When AlGe4Hf2 (space group P-4m2) is calculated with r2SCAN, the mean Hf Bader volume is 14.7 Å^3, the mean Al Bader volume is 10.2 Å^3 and the mean Ge Bader volume is 22.7 Å^3.